{"compound": "RbClO3", "space_group": "R3m", "method": "vdW-DF3-opt2", "a [Å]": 6.023, "c-axis lattice parameter [Å]": 8.027, "measured": "a = 6.092, c = 8.129 Å (KBrO3 type)"}